Simulation summary

The reaction O-H* + LaCp3 → O-La(C5H5)2* + CpH (LaCp3 = tris(cyclopentadienyl)lanthanum) at a full inhibitor layer of (dimethylamino)trimethylsilane (bound by SiMe3(NMe2) + H* → SiC3H9* + C2H7N; 2.5 per nm²) on amorphous HfO<sub>2</sub> with 6.7 OH/nm² (1.19 nm² supercell) was studied in HSE06-D3(BJ)//r²SCAN+rVV10 (remark: not checked against measurements; one patch of a glass that a learned potential made), where its transition-state energy (relative to the separated reactants) equals 1.02 eV, its activation barrier (from the adsorbed state) equals 2.26 eV, its shift of the transition-state energy by the inhibitor (inhibited less uninhibited surface, each at its best site) equals 2.36 eV, its reaction energy (from the separated reactants to the adsorbed products) equals 0.62 eV and its reaction energy (from the separated reactants to the separated products) equals -0.30 eV.
Within r²SCAN+rVV10, the reaction Hf(NMe2)4 → Hf(NMe2)3* + NMe2* (Hf(NMe2)4 = tetrakis(dimethylamido)hafnium) at a full inhibitor layer of pentanenitrile (bound by BuCN → C5H8N* + ½ H2; 2.7 per nm²) on clean W(110) (1.48 nm² supercell) (remark: not checked against measurements) is found to have a transition-state energy (relative to the separated reactants) of 0.84 eV, an activation barrier (from the adsorbed state) of 1.76 eV, a shift of the transition-state energy by the inhibitor (inhibited less uninhibited surface, each at its best site) of 4.43 eV and a reaction energy (from the separated reactants to the adsorbed products) of 0.26 eV.
Within rev-vdW-DF2//r²SCAN+rVV10, the reaction [C6H6N]* + Mo(CO)6 → [C6H6N]Mo(CO)5* + CO at a full inhibitor layer of aniline (bound by aniline → C6H6N* + ½ H2; 4.5 per nm²), less one molecule per cell, on clean TiN(100) surface (1.78 nm² supercell) (remark: not checked against measurements) is found to have a transition-state energy (relative to the separated reactants) of 1.16 eV, a reaction energy (from the separated reactants to the adsorbed products) of 0.73 eV and a reaction energy (from the separated reactants to the separated products) of 0.83 eV.